formula	space group	method	remark	result
CsScTe₂	P6₃/mmc	r2SCAN+rVV10	-	volume 35.4 Å3/atom
germanium doped with 10^20.45 gallium atoms/cm³ and 10^20.7 tin atoms/cm³ at a growth temperature of 900 °C	-	HSE (25% exact exchange in Si, 33% in Ge) defect energies in mass action	-	log₁₀(p/cm⁻³) 20.45; log₁₀ of the solute saturation concentration in cm⁻³ 20.72
Pb₃Ta₄O₁₃	R3m	DFT-r2SCAN	-	ΔHf -2.63 eV atom⁻¹
+0.4% strained InP with Mg doping of 5 × 10¹⁶ cm⁻³	-	VASP (PBEsol)	-	Eb 30.4 meV; root mean square (RMS) radius 3.32 nm; freeze-out temp. 113 K
TaNbO₅	Cm	r2SCAN+D4	-	ΔHf -3.01 eV atom⁻¹
GaSb, doped with 10^18.5 cm⁻³ Zn, grown at 700 °C with anion share 0.85	-	HSE (33% exact exchange) defect energies in mass action	in holes, at the solubility limit	common logarithm of the doping limit per cubic centimetre 20.52
HgInAs₂	I4̄2d	DFT-PBE	-	volume 29.4 Å3/atom
calcium amide	I4̄2d	DFT-r2SCAN	-	net magnetization 0.00 μB/atom